Computed values

Formula	Space group	Case	Method	Remark	Result	measured
monoclinic Ba3Ca3CdAu4	Cm	-	PET-MAD-S 1.6 (machine-learned potential)	-	lowest optical-branch frequency at the BZ center (negative for an imaginary mode) 38.54 cm⁻¹	-
trigonal VTiMoS6	P3m1	-	rVV10	-	formation energy per atom -1.1 eV per atom	-
monoclinic NaTe3	C2/m	-	r2SCAN	doubtful: it includes the strain energy of another functional's geometry	formation energy per atom -0.4 eV per atom	NaTe3 (P-3c1): formation enthalpy -210.6 kJ/mol
ZnNbVO6	Cm	-1% uniaxial strain along [100]	M08-HX	-	calculated minimum direct energy gap 7.431 eV	-
tetragonal PbHg4S5	I-4m2	-	r2SCAN	-	volume 28 Å3/atom	-
monoclinic Ag2CdSiS2Se2	C2	ε_[010] = -0.8%, uniaxial	HSE06	-	calculated band gap Eg 1.7 eV	-
tetragonal Fe4CoNi3	P4/mmm	-	EAM (force field)	-	elastic stiffness c44 99.46 GPa; Hill-averaged Poisson ratio 0.341; longitudinal acoustic velocity (polycrystalline average) 4.959 km s⁻¹; polycrystalline shear wave velocity 2.438 km s⁻¹; θD^el 362.7 K	-
tetragonal NbRu5CoAl5	I-4m2	under an applied pressure of 6 GPa	r2SCAN	-	near-Fermi-level density of states (DOS, window half-width ≈ 0.4 eV) 0.510 states/eV per atom	-